[r2SCAN meta-GGA] Sr2Mg12Sn7 (I4/mmm, No. 139): formation energy = -0.38 eV/atom